amorphous InGaZnO_x (In/Ga/Zn molar ratio 1/3/6), O atom (bonded to 1 Ga and 2 Zn; 2.92 Å from the defect) at interstitial H (charge -1; as H on metal; nearest metals Zn at 1.6 Å, Zn at 1.7 Å, Zn at 2.8 Å, Zn at 2.8 Å and Ga at 2.9 Å); r2SCAN (remark: not checked against measurements; a learned potential made the glass; usually not the lowest form at this charge; includes a lasting rearrangement of the glass; without the cell's charged background, about 0.2 eV higher per unit of positive charge; with the core hole its sign may differ); initial-state O 1s binding-energy shift (relative to its element's mean in the defect-free film) -0.30 eV; initial-state O 1s binding-energy shift (relative to the same atom without the defect) -0.36 eV